Computed values

1. vacuum-separated ZrO2 (101) slab containing 6 cation planes and constructed from the non-centrosymmetric orthorhombic structure (space group Pca2_1), polar axis c, with 3 H2O taken up on each face and 1 × (H⁺ taken off on the positive face and H⁺ added on the negative face) per 37 Å² cell: r2SCAN+rVV10 (remark: not checked against measurements; sensitive to the arrangement of H; the k-mesh can miss a band edge) bulk-based EA of the positively polarized surface 1.07 eV, electron affinity of the P− face measured from the bulk EC 1.39 eV
2. Si dangling bond (backed by three O) with Sb in place of the Si near the interface of nitrided SiO2 on Si(001), 5.9 Å into the amorphous SiO2 from interface 1: r2SCAN (remark: one site in one model; shallow levels aren't counted) single stable charge state over the full range of EF in the Si gap 0.00 e